an NbOI2-type monolayer of NbOBr2 (at +2% strain along the metal-oxygen chain axis with the other axis held, relaxed from a polar start) was studied in DFT (PBEsol) (remark: the same calculation in r2SCAN+rVV10 missed its lab check), where its polar displacement of the metals along the metal-oxygen chain axis equals 0.170 Å.

A Ga atom (bonded to 4 O; 3.61 Å from the defect) at an O vacancy (charge 0; the missing O was bonded to 3 In; nearest metals In at 1.6 Å, In at 1.8 Å, In at 2.3 Å, Ga at 3.6 Å and In at 3.8 Å) in indium gallium oxide (amorphous, 3 In per 1 Ga) was studied in DFT (r2SCAN) (remark: such values missed their lab check; a learned potential made the glass), where its ⁷¹Ga quadrupolar coupling constant C_Q equals -9.4 MHz and its electric field gradient asymmetry parameter equals 0.67.

Within hybrid DFT (HSE06), interstitial H near the interface of GeO2 on Ge(001) (2.5 Å into the Ge from interface 2, bonded to 1 O at charge +1, bonded to 1 Ge at charge -1) (remark: one site in one model; this method missed its lab check) is found to have an A_iso(73Ge) of the atom with the highest spin population, q = 0 of -226.6 MHz.

Within RPBE//rev-vdW-DF2, the reaction MoOCl4(g) + 7/3 SiH3CH3(g) → MoSi2(s) + 1/3 SiCl3CH3(g) + CO(g) + 3 H2(g) + CH4(g) + 3 HCl(g) (remark: this method missed its lab check, putting depositions too far uphill) is found to have an E_elec(products) − E_elec(reactants) of 0.59 eV, a reaction free energy at 200 °C with each gas at 1 bar of -2.51 eV, a reaction free energy at 300 °C with each gas at 1 bar of -3.08 eV and a reaction free energy at 400 °C with each gas at 1 bar of -3.65 eV.

Al0.75Sc0.25N in the flat-layer P6_3/mmc-type hexagonal structure (planarity imposed), cation sites 6.25% occupied by Si and 2.08% vacant for charge neutrality (clamped to the wurtzite phase's (0001) plane at +1% biaxial strain, one quasi-random Al32Sc12Si3N48 cell) was studied in DFT (PBEsol) (remark: not checked against measurements), where its a-axis lattice parameter equals 3.251 Å and its lattice constant c equals 4.422 Å.

polar orthorhombic HfO2 (space group 29) with cation-site Y at 6.25% and compensating O vacancies on 1.56% of the O sublattice ((001) film at -1% biaxial strain, one quasi-random Hf30Y2O63 cell, uniform polarization reversal with the polar and spacer layers swapping roles) was studied in r2SCAN+rVV10, where its mean distance moved by the anions relative to the cations equals 0.553 Å and its Z* of an anion averaged over its travel equals -1.98 e.

Within rev-vdW-DF2, an ordered monolayer of the thiol C8H18S (R-SH → RS* + H*, R = octyl, H* on a surface anion) on bare (110) surface of RuO2 (2.55 molecules per nm², 1 per cell) (remark: this kind of calculation missed its lab check; r2SCAN+rVV10's magnetism here may be an artefact; such tilts were far too large; without spin, though the layer may be magnetic) is found to have a tail tilt angle θ from the surface normal of 64 °.

Within transition-state theory on RPBE//r2SCAN+rVV10, the reaction H2Se(g) → SeH* + H* (dissociative adsorption; SeH goes to the In atom and H to the As atom) at two bonded surface atoms (bare In and bare As) on clean (110)-oriented InAs surface (1.57 nm² cell) (remark: r2SCAN+rVV10 missed its lab check on barriers) is found to have a log10 r (r in s⁻¹ per free site), from the gas phase at 1 Torr and 400 °C of -1.2, a log10 r (r in s⁻¹ per free site), from the gas phase at 1 Torr and 550 °C of -0.5, a log10 r (r in s⁻¹ per free site), from the gas phase at 1 Torr and 700 °C of 0.0, a log10 of the surface reaction rate constant in s⁻¹, starting from the adsorbed state, at 400 °C of 7.9 and a log10 of the surface reaction rate constant in s⁻¹, starting from the adsorbed state, at 550 °C of 8.8.

Within a collision-limit estimate on ωB97M(2)//PBE0-D3(BJ), the gas-phase reaction Hf(NMe2)3(acac) → Hf(NMe2)2(acac) + NMe2 (acac: acetylacetonato) (remark: not checked against measurements) is found to have a log10 of the upper-bound first-order rate constant (s⁻¹) in the high-pressure limit at 200 °C of -14.9, a log10 of the upper-bound first-order rate constant (s⁻¹) in the high-pressure limit at 300 °C of -8.8 and a log10 of the upper-bound first-order rate constant (s⁻¹) in the high-pressure limit at 400 °C of -4.4.

Within PBEsol ΔSCF on r2SCAN+rVV10 geometries, a Cl atom (bonded to Ta, and to Zr of the surface; one of 2 alike) of intact adsorbed TaCl5 on clean (-111)-oriented monoclinic ZrO2 surface (coverage 0.75 per nm²) (remark: its lab check passed, but had no case like this) is found to have a Cl 2p3/2 BE (vs. E_vac of the adsorbate-free surface, one-point calibration to experiment) of 203.88 eV.

The reaction Zr(N2H4)* + 4 F* → Zr vacancy + ZrF4(N2H4)(g) at a top Zr atom (originally bonded to 6 F; already out on the surface, 6.4 Å from its lattice site) on fluorine-terminated m-ZrO2(-111) with a F surface density of 18.0 nm⁻² (in a rebuilt form of the surface, 1.33 nm² cell) was studied in HSE06-D3(BJ)//r2SCAN+rVV10 (remark: not checked against measurements; a state may be metastable; includes a rearrangement of the surface; the surface has many rebuilt forms, and lower ones may exist; the surface is metastable, as it has a lower form), where its desorption energy of the etching product equals 2.74 eV.

Within RPBE at r2SCAN's lattice, Si on Y's site next to a vacancy of O in cubic Y2O3 (Ia-3) (charge +3, C1 symmetry, local vibrational mode: the 2nd highest of 4) (remark: its lab check passed, but had no case like this) is found to have an ω_harm of 782 cm-1.

Within harmonic transition-state theory on r2SCAN+rVV10//rev-vdW-DF2, the cleavage of CH3CH2OH* into CH3CHOH* and H* on the (0001) face of ruthenium predosed with 1.9 chd per square nanometre (1.59 nm² cell, chd: 1,3-cyclohexadiene) (remark: the same calculation in rev-vdW-DF2 missed its lab check on clean surfaces' barriers; any barrier to entering the layer is left out) is found to have a log10 of the reactive sticking probability at 300 °C, assuming no blocking by the layer of -3.8.

Within r2SCAN on rescaled PBEsol geometries, a freestanding 0.59-nm-diameter nanowire oriented along the [100] direction of Co (Fm-3m) (9 atoms per repeat, in a competing spin state with moments of up to 2.17 μB that sum to 18.29 μB) (remark: not checked against measurements; another spin state competes) is found to have an area-normalized axial ballistic conductance of the wire at 300 K of 1.05 ×10¹⁵ S/m².

the reaction Al(CH3)2Cl* → Al(CH3)2* + Cl* on Al/Co-terminated CoAl(110) precovered with 3.3 CH2CHCH2 per nm² (0.91 nm² cell) was studied in RPBE//rev-vdW-DF2 (remark: the barrier may be too high, as the path starts above the reactants' lowest state; the layer rearranges into a higher form than its reference, and a lower one may exist; no saddle, and the path may rise further; the reactant is unbound in this method, so this means little), where its energy of the highest point on the proposed path relative to the adsorbed reactant equals 0.54 eV.

Within PBEsol on r2SCAN geometries, Nb migration by the vacancy mechanism in ZrC (Fm-3m) (on Zr's site, paired with a vacancy of Zr) (remark: not checked against measurements; a lower path may be missing; may be too low, as another hop didn't converge; activation energies built on it missed their lab check) is found to have a migration barrier in all three dimensions of 4.98 eV and an E_saddle,max (solute hops) − E_min (solute–vacancy pair) of 4.98 eV.

A vacancy of Ge in alpha-quartz GeO2 (P3121) (net spin 1 μB at charge -3 and 0 μB at charge -4) was studied in DFT (r2SCAN) (remark: one charge is never the lowest (negative U); an unsure charge correction; from an extrapolated curve; such values missed their lab check), where its relaxation energy in charge state -3, from the equilibrium geometry of charge state -4 equals 1.52 eV.

The reaction Al(OiPr)* + 2 F* → Al vacancy + AlF2(OiPr)(g) at a top Al atom (originally bonded to 3 F and 3 O) on fluorinated α-Al2O3(0001), with 10.2 F per nm² (in a rebuilt form of the surface, 1.37 nm² cell) was studied in r2SCAN+rVV10 (remark: not checked against measurements; the surface has many rebuilt forms, and lower ones may exist), where its desorption energy of the etching product equals 5.94 eV.

gaseous MnCp(CO)2(PF3)⁻ (doublet, anion of: dicarbonyl(cyclopentadienyl)(trifluorophosphine)manganese) was studied in ωB97X-D3(BJ), where its Mn partial atomic charge (Hirshfeld) equals -0.07 e, its cyclopentadienyl Hirshfeld charge q(Cp) equals -0.30 e, its Hirshfeld group charge per coordinated carbonyl equals -0.21 e, its PF3 ligand charge (Hirshfeld) equals -0.21 e, its Hirshfeld N_α − N_β for the Mn atom equals 0.93 and its Hirshfeld α − β electron population of the cyclopentadienyl ligand equals 0.14.

Within DFT (PBEsol), TiO2 (anatase, 16 f.u.) with Ti partially replaced by 1 In and 1 V (lowest arrangement found, stress-free, space group P1, the ideal anatase cell's axes a ≤ b) (remark: not checked against measurements; includes local shifts around the defects) is found to have a site-averaged Ti polar displacement δ_a of 0.007 Å, a mean polar displacement Δ_Ti along b of 0.006 Å and an average polar displacement of Ti along c of 0.023 Å.

Within DFT (r2SCAN), a tungsten–oxygen defect pair (W_In–O_i) in InGaZnO4 (P2/m) (with its cations ordered, on the In site with 6 O neighbours at a mean 2.19 Å, net spin 0 μB at charge +1 and 1 μB at charge 0, in a metastable form at charge +1) (remark: one charge would lose its carrier to a band; from an extrapolated curve; such values missed their lab check) is found to have a relaxation energy in charge state 0, from the equilibrium geometry of charge state +1 of 0.84 eV and a S (q = 0, from the q = +1 geometry) of 22.

the encounter complex of Co(CO)3 and CH4 en route to the oxidative-addition product CoH(CH3)(CO)3 in the gas phase (doublet) was studied in r2SCAN-D4//ωB97X-D3(BJ) (remark: not checked against measurements), where its 298 K enthalpy referenced to the isolated reactants equals -13.7 kJ/mol.

A nitrogen–tin defect pair (N_As–Sn_Ga) in zinc-blende GaAs (charge 0, spin 1/2, about C3v symmetry, nucleus: Ga with 4 As at 2.45 to 2.47 Å, 5.95 Å from the atom with the most spin, mean of 3 alike) was studied in hybrid DFT (HSE06), where its Voronoi atomic spin population ρ equals 0.005 electrons, its l = 0 projected spin population in the atom's PAW sphere equals 0.002 electrons and its atomic p spin population ρ_p (PAW sphere) equals 0.003 electrons.

Within ωB97X-D3(BJ), the reaction of In(CH3)3 with HBr to form In(CH3)2Br and CH4 in the gas phase is found to have a molar activation entropy from infinitely separated reactants along the singlet reaction path at 1 bar and 298 K of -140.9 J/(mol K) and a zero-point energy correction to the activation enthalpy from separated reactants (singlet pathway) of 1.6 kJ/mol.